DFT results

[r²SCAN] Ta3Mo (P4/nmm), (001) surface, 13.0 Å film: E_vac − E_F = 3.96 eV
[HSE] calcium pyroniobate (Fd-3m, cubic), Ru_Ca, 1 in 8: a-axis lattice constant = 10.41 Å, average nearest-neighbor distance at the 2-coordinate dopant site = 2.020 Å, change in average atomic volume = -0.045 %